First-principles data

compound & symmetry & theory & remark & result \\
\hline
trigonal Zr$_4$HfS$_3$Se$_7$ & No. 156 & r2SCAN+D3(BJ) & - & lowest ω$_{opt}$(Γ) (< 0 if imaginary) 13.44 cm^-1 \\
monoclinic Zn$_3$PbSe$_2$Te$_2$ & No. 6 & BEEF-vdW & doubtful & hole eff. mass (directional harmonic avg.) 0.573 m0 \\